- bcc W(110) with one adsorbed H atom per cell, 114 Å² surface cell: r2SCAN mean interatomic distance of bonded W–H pairs linking added atoms and substrate 2.00 Å